Formula, Space group, Functional, Computed band-gap energy [eV]
Ge2MoN4, P63/mmc, HSE, 1.3
Al2CdGeP4, I-42m, DD-r2SCANH with spin-orbit coupling, 2.2